Q: What does ωB97M-V//ωB97X-D3(BJ) give for gaseous Pd(allyl) (name: (allyl)palladium) (remark: lacks the spin-orbit correction)?
A: The change in anion energy upon optimization from the neutral structure (anion rearranges) is -0.54 eV.

Q: What does RPBE//rev-vdW-DF2 give for Al(N(CH3)2)Cl2 adsorbed on Al/Ni-terminated NiAl(110) (remark: the same calculation in rev-vdW-DF2 missed its lab check on binding energies)?
A: The ΔG_ads (harmonic approximation, 200 °C, 10 Pa) is 0.50 eV, the ΔG_ads (harmonic approximation, 300 °C, 10 Pa) is 0.79 eV and the ΔG_ads (harmonic approximation, 400 °C, 10 Pa) is 1.07 eV.

Task: estimate the r2SCAN+rVV10 result for W-substituted orthorhombic Pca2_1 HfO2 (W on 6.25% of cation sites) compensated by vacancies on 3.12% of cation sites (zero stress, single Hf29W2O64 SQS, homogeneous polarization switching via the tetragonal phase) (remark: not checked against measurements; the tetragonal structure is distorted).
Answer: switching barrier Eb 66.0 meV per formula unit, E_reversed − E_initial (dopants fixed in place) 3.4 meV per formula unit and ferroelectric polarization Ps along c, half of the total reversal 2P_s 54.1 μC cm⁻²

Task: estimate the rev-vdW-DF2//r2SCAN+rVV10 result for the reaction pyridine → C5H4N* + H* (by C-H scission) on Cu2O(100) with 5.6 bridging OH per nm² (a model of copper's native oxide) (1.43 nm² cell) (remark: r2SCAN+rVV10 missed its lab check on barriers).
Answer: Ea from the adsorbed state 1.64 eV and apparent barrier (transition state vs. separated reactants) 0.98 eV

Q: What does ωB97M-V//ωB97X-D3(BJ) give for the gas-phase dissociation Te(NH2)(NEtMe)⁺ → Te(NH2) + NEtMe⁺ (rearranged) (remark: not checked against measurements; the ion is at best metastable)?
A: The D(0 K) is -0.16 eV.

Q: What does PBE0-D3(BJ) give for gaseous Mo(O)H4?
A: The molecular dipole moment is 2.17 D, the highest occupied molecular orbital (HOMO) energy is -8.56 eV, the calculated HOMO-LUMO energy gap is 5.24 eV, the ZPE correction to the electronic energy is 83.0 kJ mol⁻¹, the standard molar entropy at 298 K is 269 J/(mol K) and the harmonic frequency of the mode with the highest IR intensity is 1885 cm^-1.

Task: estimate the PBE0-D3(BJ)//ωB97X-D3(BJ) result for the product complex of the gas-phase reaction Si(CH3)2(N(CH3)2)2 + Si(OH)(NH2)3 → Si(CH3)2(N(CH3)2)(OSi(NH2)3) + HN(CH3)2 (singlet; second reactant: a molecular model of a silanol on nitride; surface modeled: silicon nitride) (remark: not checked against measurements).
Answer: H − H(separated reactants) at 298 K -99.1 kJ mol⁻¹

Q: What does DFT (r2SCAN) give for an O atom (bonded to 1 In, 1 Ga and 1 Zn at 1.79 to 2.21 Å) in InGaZnO4 (amorphous, low density, 4.75 g/cm³) (pristine structure from quench run 6) (remark: such values missed their lab check; a learned potential made the glass)?
A: The C_Q(¹⁷O) is 4.67 MHz and the electric field gradient asymmetry parameter is 0.56.

Q: What does r2SCAN + Boltzmann transport with a constant relaxation time give for B2 ScCu (space group Pm-3m, no. 221) (r2SCAN-relaxed structure) (remark: this method missed its lab check on Hall coefficients for a constant mean free path)?
A: The ordinary Hall coefficient R0 in the weak-field limit at 295 K (negative for electron-like carriers) is 0.293 ×10⁻¹⁰ m³/C.

Q: What does scalar-relativistic CCSD(T) give for a neutral B atom interacting with a neutral Hf atom in vacuum (ΔE = E_pair − ΣE_atom, lowest electronic state identified) (remark: not checked against measurements; lacks spin-orbit coupling, which matters here; less sure, as one determinant describes the pair poorly)?
A: The interatomic potential at 1.2 Å is 14.48 eV, the interatomic potential at 1.3 Å is 8.937 eV and the interatomic potential at 1.6 Å is 0.341 eV.

Task: estimate the optB88-vdW//rev-vdW-DF2 result for the reaction Ru(CH3C(O)CHC(CH2)O)(acac)2* → Ru(acac)2* + CH3C(O)CHC(CH2)O* on Ru(10-15) (acac: acetylacetonate) (remark: this method puts whole depositions too far uphill).
Answer: ΔEr (each adsorbed species calculated separately) -1.01 eV

Task: estimate the HSE06 ΔSCF on r2SCAN+rVV10 geometries result for an O atom (bonded to C, and to Al of the surface) of intact adsorbed tBuCOOH on amorphous Al2O3 surface with OH at an areal density of 7.2 nm⁻² (coverage 0.90 × 10¹⁴ cm⁻²) (remark: not checked against measurements; one small patch, and a learned potential made the glass; the surface is metastable, as it has a lower form).
Answer: core-level O 1s binding-energy shift (relative to O bonded to C in gaseous tBuCOOH) 0.49 eV

Q: What does rev-vdW-DF2//r2SCAN+rVV10 give for the reaction HBr(g) → HBr(surface, split or whole) on initially bare MgO(100), after adsorbing 0.7 HBr per nm² (1.41 nm² cell) (remark: not checked against measurements)?
A: The ΔEr averaged over coverage from 0 to this value is -1.26 eV.

Q: What does transition-state theory on optB88-vdW//r2SCAN+rVV10 give for the reaction [C5H7O2]* + Hf(MeCp)2Me(OMe) → Me* + [C5H7O2]Hf(MeCp)2(OMe)* (Hf(MeCp)2Me(OMe) = methoxo(methyl)bis(methylcyclopentadienyl)hafnium) at a full inhibitor layer of acetylacetone (enol) (bound by Hacac → C5H7O2* + ½ H2; 2.7 per nm²) on clean Cu(111) (1.48 nm² slab cell, gas phase at 10 Pa) (remark: not checked against measurements; a product has no bond to the surface, and might desorb; from a constrained structure, not a true saddle; the true top may be higher; with estimated vibrations)?
A: The common logarithm of the rate coefficient for the reverse process (per second) at 250 °C is -5.4.

Task: estimate the DFT (r2SCAN) result for the P21/c monoclinic phase of ZrO2 with Y dopants on 6.25% of cation sites and Ta co-dopants on 6.25% (zero pressure, one Zr28Y2Ta2O64 SQS) (remark: not checked against measurements).
Answer: shortest pseudocubic lattice parameter 5.159 Å, intermediate axis length of the pseudocubic unit cell 5.230 Å and longest edge of the pseudocubic cell 5.335 Å

Q: What does RPBE//rev-vdW-DF2 give for the reaction SiH3N(CH3)2* → N(CH3)2* + SiH3* on Si-terminated tetragonal MoSi2(112) (remark: not checked against measurements)?
A: The ΔEr (each adsorbed species calculated separately) is -0.90 eV.

Q: What does r2SCAN-D4//ωB97X-D3(BJ) give for gaseous W(NMe2) (name: (dimethylamido)tungsten) (remark: not checked against measurements)?
A: The vertical ionisation energy (VIE) is 6.03 eV, the AIE is 6.01 eV, the E(neutral) − E(anion) with both at the neutral equilibrium geometry is 0.35 eV, the adiabatic EA is 0.51 eV and the VDE (anion) is 0.71 eV.

Q: What does rev-vdW-DF2 give for the dissociation of adsorbed CH3CHCH2 into adsorbed CH2CHCH2 and H on Mo(111) (remark: not checked against measurements)?
A: The ΔEr (each adsorbed species calculated separately) is -0.27 eV.

Q: What does rev-vdW-DF2//r2SCAN+rVV10 give for the reaction C6H6N* + H2O → aniline + OH* at a full inhibitor layer of aniline (bound by aniline → C6H6N* + ½ H2; 4.5 per nm²) on pristine (100) surface of TiN (in-plane cell area 1.78 nm²) (remark: r2SCAN+rVV10 missed its lab check on layers' densities and losses)?
A: The Ea from the adsorbed state is 0.14 eV, the apparent barrier (transition state vs. separated reactants) is -0.99 eV, the reaction energy before product desorption, relative to the separated reactants is -1.23 eV, the reaction energy including product desorption, relative to the separated reactants is 0.34 eV, the overall reaction energy, separated reactants to separated products (annealed surface) is 0.10 eV and the by-product desorption energy is 1.57 eV.

Q: What does r2SCAN+rVV10 give for the reaction MoO2Cl2 → MoO2Cl* + Cl* at a full inhibitor layer of (dimethylamino)trimethylsilane (bound by SiMe3(NMe2) → SiC5H14N* + ½ H2; 1.8 per nm²), less one molecule per cell, on clean Pt(111) (in-plane cell area 1.67 nm²) (remark: an unconfirmed saddle)?
A: The q_Bader of the reacting Mo atom at the transition state is 2.26 e and the q_Bader of the reacting Cl atom at the transition state is -0.43 e.

Task: estimate the RPBE//rev-vdW-DF2 result for the reaction Al(acac)(CH3)2* → Al(acac)(CH3)* + CH3* on Co(0001) (acac: acetylacetonate) (remark: no saddle, as the path falls straight to the products).
Answer: highest energy on the proposed pathway, relative to the vapor-phase reactant 1.44 eV

Q: What does optB88-vdW//rev-vdW-DF2 give for the reaction Ta((CH3)3CN)(N(CH3)2)2(NH)* → Ta((CH3)3CN)(N(CH3)2)2* + NH* on N-terminated ε-TaN(10-11) (remark: the same calculation in rev-vdW-DF2 missed its lab check)?
A: The activation energy (Ea) relative to the adsorbed reactant state is 0.68 eV.

Q: What does RPBE give for a pseudomorphic Au film on Rh(110) (remark: the same calculation in r2SCAN+rVV10 missed its lab check on wetting)?
A: The formation energy per atom of monolayer 1 relative to the unstrained bulk metal (negative = wetting) is -0.55 eV, the differential formation energy per atom of monolayer 2 (reference: unstrained bulk metal) is -0.01 eV, the differential formation energy per atom of monolayer 3 (reference: unstrained bulk metal) is 0.03 eV, the formation energy of the first monolayer per unit area, from the bulk metal and the bare substrate is -0.84 J m-2, the per-atom atomization energy of the first adsorbed monolayer, to free atoms and the bare substrate is 3.01 eV and the energy of the substrate-capped first monolayer relative to the uncapped overlayer, per film atom is 1.07 eV.

Q: What does CCSD(T)//ωB97X-D3(BJ) give for gaseous Ru(allyl)Br (name: (allyl)bromoruthenium) (remark: not checked against measurements)?
A: The vertical ionisation energy (VIE) is 8.21 eV, the E(neutral) − E(anion) with both at the neutral equilibrium geometry is 1.76 eV, the adiabatic EA is 1.88 eV and the VDE (anion) is 1.95 eV.

Q: What does r2SCAN+rVV10 give for a C atom (bonded to 2 H, O and C; one of 5 alike) of intact adsorbed Nb(OEt)5 on α-cristobalite SiO2(101) surface with 4.9 single silanol groups per nm² (coverage 0.61 × 10¹⁴ cm⁻²)?
A: The r(C-H) is 1.10 Å, the r(C-O) is 1.40 Å, the bonded C–C distance is 1.52 Å and the perpendicular height above the outermost heavy atom of the adsorbate-free substrate is 2.6 Å.

Task: estimate the DD-PBE0 result for O interstitial in an amorphous In-Ga mixed oxide (In:Ga = 2:1 by moles of metal) (site that forms a peroxide in charge state 0, with O–In bond lengths of 2.12 and 2.19 Å for one O and 2.22, 2.25 and 2.35 Å for the other) (remark: a learned potential made the glass; not checked against measurements, and a related check on crystals missed; a single hole may be bound too weakly; one site in one model).
Answer: effective electron–electron correlation energy U -1.43 eV

Task: estimate the scalar-relativistic r2SCAN result for a free neutral Cu atom (lowest spin-unrestricted state found).
Answer: net number of unpaired spins 1 and highest occupied orbital energy -4.91 eV

Task: estimate the r2SCAN+rVV10 result for the reaction GeH4(g) → GeH3* + H* (dissociative adsorption) at the two atoms of one dimer (bare Si and bare Si) on clean Si(001)-2×1 with one Sb atom at the nearest top-layer site of the same type, not bonded to the site (in-plane supercell area 2.36 nm²) (remark: this method missed its lab check on barriers).
Answer: activation barrier from the adsorbed state 0.33 eV, apparent activation energy (TS relative to the separated reactants) -0.08 eV and activation energy of the reverse reaction 2.38 eV

Q: What does optB88-vdW//rev-vdW-DF2 give for the reaction CF4* → CF3* + F* on Rh(111) (remark: the same calculation in rev-vdW-DF2 missed its lab check)?
A: The activation energy (Ea) relative to the adsorbed reactant state is 1.96 eV and the energy of the activated complex relative to the reactant in the gas phase is 1.73 eV.

Task: estimate the DFT (r2SCAN) result for a defect pair of carbon incorporated on the oxygen sublattice and an interstitial hydrogen atom in baddeleyite-type hafnium(IV) oxide (charge +3, at a 3-fold site of O, C1 symmetry, atom: the defect's H, with 1 C and 2 Hf as neighbours).
Answer: largest eigenvalue of the on-site force-constant matrix (all other atoms held fixed) 34.9 eV/Å², second-largest eigenvalue of the single-atom Hessian (all other atoms frozen) 5.74 eV/Å², on-site force constant along the softest direction (all other atoms fixed) 4.44 eV/Å² and decrease in harmonic zero-point energy on replacing hydrogen with deuterium 95 meV

Q: What does DD-RSH-CAM give for magnesium incorporated on the aluminum sublattice in ordered Ga0.125Al0.875N (space group Cm, no. 8) (alloy with ordered site occupancy, 2a crystallographic site with 4 adjacent nitrogen atoms, 1.90 Å away on average) (remark: this method missed its lab check on levels)?
A: The emission FWHM at room temperature for electron capture in charge state 0 is 0.63 eV.

Q: What does LAK on r2SCAN geometries give for a Zn atom (bonded to 4 O; 3.56 Å from the defect) at an O vacancy holding two H (charge +2; as one H on metal and a hydroxyl; the missing O was bonded to 3 Ga; nearest metals Ga at 1.8 Å, Ga at 1.9 Å, Ga at 2.2 Å, Ga at 3.4 Å and Ga at 3.7 Å) in amorphous Ga-Zn-O with Ga:Zn = 5:1 (remark: such values missed their lab check; a learned potential made the glass)?
A: The C_Q (e²qQ/h) of ⁶⁷Zn is 32.7 MHz.